{"formula": "PtNiSi₂", "sg": "P4mm", "case": "Co-for-Pt substitution, 1 in 8", "xc": "PET-OMat-S (machine-learned potential)", "substitution energy [eV]": 0.08}
{"formula": "CuAl₃", "sg": "P-3m1", "case": "Ga-for-Al substitution (next to 9 Al and 3 Cu), 1 in 27", "xc": "PET-OMat-S (machine-learned potential)", "substitution energy [eV]": 0.13}
{"formula": "Zn₅S₂Se₂Te", "sg": "Imm2", "case": "P-for-Se substitution (site 2 of 2), 1 in 6", "xc": "MACE-MPA-0 (machine-learned potential)", "substitution energy [eV]": 1.22}
{"formula": "AsSb₃STe₂Se₃", "sg": "Cm", "case": "Si-for-Sb substitution (next to 2 S, 2 Se and 1 Te), 1 in 9", "xc": "PBEsol", "substitution energy [eV]": 0.76}
{"formula": "Co₂Pd", "sg": "P-3m1", "case": "Fe-for-Co substitution, 1 in 18", "xc": "LDA", "substitution energy [eV]": -0.01}
{"formula": "tetragonal AgGaS₂", "case": "Mg-for-Ag substitution, 1 in 8", "xc": "PBE+D3(BJ)", "remark": "doubtful: it includes the strain energy of another functional's geometry", "substitution energy [eV]": -1.07}
{"formula": "Hf₄C₃N", "sg": "Pm-3m", "case": "O-for-C substitution, 1 in 12", "xc": "MACE-MPA-0 (machine-learned potential)", "substitution energy [eV]": -3.64}
{"formula": "TaNbV₂O₁₀", "sg": "P4", "case": "Cl-for-O substitution (site 4 of 4), 1 in 20", "xc": "PBE", "remark": "doubtful: it includes the strain energy of another functional's geometry", "substitution energy [eV]": 1.94}
{"formula": "rhombohedral Sb2Te3", "sg": "R-3m", "case": "P substituting for Te (6-fold site), 1 in 21", "xc": "PET-OMAD-S+D3(BJ) (machine-learned potential)", "substitution energy [eV]": 0.77}
{"formula": "cubic Mn3Ga", "sg": "Fm-3m", "case": "Fe substituting for Mn (next to 8 Mn), 1 in 24", "xc": "PBE", "remark": "not the ground state", "substitution energy [eV]": 0.04}
{"formula": "MgZn₃O₄", "sg": "Amm2", "case": "Cu-for-Zn substitution (site 1 of 2), 1 in 12", "xc": "AM05", "remark": "doubtful: it includes the strain energy of another functional's geometry", "substitution energy [eV]": 2.83}
{"formula": "Ga₃Al₂As₄Sb", "sg": "Cm", "case": "Si-for-Ga substitution (site 3 of 3), 1 in 9", "xc": "PBEsol", "remark": "doubtful", "substitution energy [eV]": 1.13}
{"formula": "Mg3ZnO4", "sg": "Pm-3m", "case": "Ag substituting for Zn, 1 in 4", "xc": "LDA", "remark": "doubtful: it includes the strain energy of another functional's geometry", "substitution energy [eV]": 3.60}
{"formula": "D022 TiAl₃", "sg": "I4/mmm", "case": "Hg-for-Al substitution (site 2 of 2), 1 in 27", "xc": "PET-OMat-S (machine-learned potential)", "substitution energy [eV]": 0.97}
{"formula": "SrAg2", "sg": "Imma", "case": "Hf substituting for Sr, 1 in 8", "xc": "SevenNet-l3i5 (machine-learned potential)", "substitution energy [eV]": 2.56}
{"formula": "InGaAl₂N₄", "sg": "Pm", "case": "Hg-for-Ga substitution, 1 in 4", "xc": "SevenNet-0 (machine-learned potential)", "substitution energy [eV]": 3.91}
{"formula": "YIn3N4", "sg": "Pm-3m", "case": "Si substituting for N (next to 4 In and 2 Y), 1 in 16", "xc": "MACE-MPA-0 (machine-learned potential)", "substitution energy [eV]": 3.33}
{"formula": "InGaAl₂O₆", "sg": "R3", "case": "Si-for-Al substitution (site 2 of 2), 1 in 8", "xc": "MACE-MPA-0 (machine-learned potential)", "substitution energy [eV]": 1.83}
{"formula": "TiCrCo₄", "sg": "F-43m", "case": "W-for-Ti substitution, 1 in 4", "xc": "PET-OMat-S (machine-learned potential)", "substitution energy [eV]": 1.01}
{"formula": "Li2RhPtGa4", "sg": "R-3m", "case": "Sn substituting for Ga (14-fold site), under +2% of biaxial strain in the (0001) plane ({111} on the underlying cubic axes), 1 in 16", "xc": "PBE", "substitution energy [eV]": 0.36}
{"formula": "NaIO2F2", "sg": "Cmcm", "case": "Pb substituting for Na, 1 in 4", "xc": "PBEsol", "substitution energy [eV]": 2.94}
{"formula": "Ga₃P₂As", "sg": "P3m1", "case": "Sn-for-Ga substitution (next to 4 P), 1 in 12", "xc": "MS2", "remark": "doubtful: it includes the strain energy of another functional's geometry", "substitution energy [eV]": 1.66}
{"formula": "Sn₃GeO₈", "sg": "Immm", "case": "Bi-for-Sn substitution (site 2 of 2), 1 in 6", "xc": "r2SCAN+D3(BJ)", "remark": "doubtful: it includes the strain energy of another functional's geometry", "substitution energy [eV]": 3.57}
{"formula": "TiWPd₂Si₄", "sg": "P4/mmm", "case": "Cu-for-Pd substitution (14-fold site), 1 in 8", "xc": "rev-vdW-DF2", "remark": "doubtful: it includes the strain energy of another functional's geometry", "substitution energy [eV]": 0.87}